- alpha-WC, (11-20) facet, 7.3 Å thick film: PBE E<sub>surf</sub> 3.77 J m⁻²; vs measured: WC (P-6m2): mean surface energy 2.8 J/m²